{"compound": "cubic V3Se", "space_group": "Pm-3n, No. 223", "method": "r2SCAN", "density of states within about 0.4 eV of the Fermi level [states/eV per atom]": 0.584, "shear modulus (Hill average) [GPa]": 110.7, "Young's modulus (Hill average) [GPa]": 278.5, "elastic constant C11 [GPa]": 361.4, "elastic constant C12 [GPa]": 107.7, "elastic constant C44 [GPa]": 101.0}
{"compound": "Gd2BiO2", "space_group": "I4/mmm", "method": "PBEsol", "density of states within about 0.4 eV of the Fermi level [states/eV per atom]": 0.148, "spin polarisation near the Fermi level [%]": -15.48, "largest spin moment on one atom [μB]": 6.748}
{"compound": "α′-Ag3In", "space_group": "Pm-3m", "method": "r2SCAN+rVV10", "remark": "doubtful", "density of states within about 0.4 eV of the Fermi level [states/eV per atom]": 0.302}
{"compound": "monoclinic HfZr2TiN4", "space_group": "C2/m, No. 12", "system": "neutral vacancy on the Hf sublattice (V(Hf)), 32-atom cell", "method": "HSE06", "density of states within about 0.4 eV of the Fermi level [states/eV per atom]": 0.210}
{"compound": "tetragonal Pd6NiAg", "space_group": "P4/mmm, No. 123", "system": "neutral vacancy on the Ag sublattice (V(Ag)), 32-atom cell", "method": "HSEsol", "density of states within about 0.4 eV of the Fermi level [states/eV per atom]": 0.470, "spin polarisation near the Fermi level [%]": -52.41, "net spin moment of the cell [μB]": 13.47, "largest spin moment on one atom [μB]": 1.470}
{"compound": "Ru2Si", "space_group": "Pnma", "system": "Pb substituting for Ru (site 1 of 2), 6.25% Pb", "method": "HSE06", "density of states within about 0.4 eV of the Fermi level [states/eV per atom]": 0.438}
{"compound": "MgWPd6", "space_group": "P4/mmm", "system": "neutral Pd vacancy (next to 2 Mg, 8 Pd and 2 W), 32-atom cell", "method": "PBEsol", "density of states within about 0.4 eV of the Fermi level [states/eV per atom]": 0.476}
{"compound": "tetragonal Y2Rh4AlGe3", "space_group": "P-4m2, No. 115", "method": "HSE06", "density of states within about 0.4 eV of the Fermi level [states/eV per atom]": 0.476}